DFT results

SrMgZn2Ge2 (P-3m1), (11-20) surface, 6.4 Å film by r2SCAN+SOC => WF 4.08 eV